When CaSnGeP2 in No. 160 is calculated with DFT-HSE06 (remark: doubtful: it includes the strain energy of another functional's geometry), the enthalpy of mixing ΔH_mix from the R-3m end members CaGe2P2 and CaSn2P2 is 4.689 meV per atom.